interstitial Si near the interface of HfO2/SiO2 on Si(001), 1.3 Å into the amorphous HfO2 from interface 2, the first interface of SiO2 with HfO2, bonded to 1 Hf + 3 O at charge +2, bonded to 3 O + 1 Si at charge 0 | HISS (remark: one site in one model; shallow levels aren't counted; includes a wider rearrangement of the stack; its depth differs with its charge) | stable charge with the Fermi level at the VBM of Si 2 e | stable charge with the Fermi level at the CBM of Si 1 e
P on Si's site with added H near the interface of SiO2 on Si(001) (model 3), 7.7 Å into the Si from interface 1 | TASK (remark: one site in one model; shallow levels aren't counted; the passivant doesn't stay bonded at the defect; its depth differs with its charge) | stable charge with the Fermi level at the VBM of Si 2 e | stable charge with the Fermi level at the CBM of Si 0.00 e
interstitial hydrogen near the interface between Si₃N₄ and Si(111), 0.6 Å inside a-Si₃N₄ from interface 1, coordinated by 1 N (q = +1) or 1 Si (q = -1) | HSE06 (remark: one site in one model; shallow levels aren't counted) | stable charge with the Fermi level at the VBM of Si 1 e | stable charge with the Fermi level at the CBM of Si -1 e